First-principles data

An O atom (bonded to 3 In and 1 Zn; to 2 In and 1 Zn without the defect; 3.87 Å from the defect) at an O vacancy holding two H (charge +2; as one H on metal and a hydroxyl; the missing O was bonded to 3 In and 1 Zn; nearest metals Zn at 1.9 Å, In at 2.1 Å, In at 2.2 Å, In at 2.4 Å and In at 3.6 Å) in amorphous phase of In-Ga-Zn-O with 4:1:1 cation stoichiometry was studied in HSE06 on r2SCAN geometries (remark: such values missed their lab check; a learned potential made the glass), where its C_Q(¹⁷O) equals -1.75 MHz. gaseous Mo(NtBu)2⁻ (quartet, anion of: bis(tert-butylimido)molybdenum) was studied in ωB97X-D3(BJ), where its center–ligand internuclear distance R(Mo–N) equals 1.800 Å and its angle N-Mo-N equals 141 °. Ga replacing Zn (Ga_Zn) in zinc selenide ZnSe was studied in r2SCAN with HSE06 band edges (remark: a further charge may be stable; this method missed its lab check), where its maximum stable charge state equals 1 e and its lowest thermodynamically stable charge state equals 0.00 e. Within r2SCAN ΔSCF, an O atom (neighbours Ga at 1.86 Å (which has 4 O), Ga at 1.88 Å (4 O), Ga at 1.88 Å (4 O)) in a-InGaZnO₄ (cooling rate 3 K/ps) (pristine structure from quench run 3) (remark: not checked against measurements; a learned potential made the glass) is found to have a core-electron binding energy shift ΔCEBE of O 1s from the O mean in the defect-free film of 0.97 eV.